| compound | symmetry | case | functional | mean lattice thermal conductivity in grains of 20 nm at 300 K by the Boltzmann equation in r2SCAN, with one element's mass changed [W/(m K)] |
|---|---|---|---|---|
| NaSnP | P63mc | temperature: 300, grain: 20, mass of: Na, mass: 2.0 | Boltzmann equation in r2SCAN+rVV10, with Na's mass set to 2 | 2.24 |
| tetragonal ThZnAsN | P4/nmm | temperature: 300, grain: 20, mass of: N, mass: 28.0 | Boltzmann equation in r2SCAN, with N's mass set to 28 | 3.16 |
| orthorhombic Lu$_{2}$ZrO$_{5}$ | Cmcm | temperature: 300, grain: 20, mass of: Lu, mass: 27.0 | Boltzmann equation in r2SCAN, with Lu's mass set to 27 | 4.69 |
| monoclinic AuGeAs | C2 | temperature: 300, grain: 20, mass of: Au, mass: 74.0 | Boltzmann equation in r2SCAN+rVV10, with Au's mass set to 74 | 5.20 |
| rhombohedral BiInSe$_{3}$ | R3m | temperature: 300, grain: 20, mass of: Bi, mass: 74.9 | Boltzmann equation in r2SCAN+rVV10, with Bi's mass set to 74.9 | 0.69 |
| rhombohedral Ba$_{2}$Zr$_{7}$O$_{16}$ | R$\bar{3}$ | temperature: 300, grain: 20, mass of: Zr, mass: 178.5 | Boltzmann equation in r2SCAN, with Zr's mass set to 178.5 | 2.37 |
| rhombohedral calcium nitride chloride (Ca$_{2}$NCl) | R$\bar{3}$m | temperature: 300, grain: 20, mass of: Cl, mass: 111.2 | Boltzmann equation in r2SCAN, with Cl's mass set to 111.2 | 2.80 |
| defect chalcopyrite zinc aluminum telluride | - | temperature: 300, grain: 20, mass of: Al, mass: 69.7 | Boltzmann equation in r2SCAN, with Al's mass set to 69.7 | 1.45 |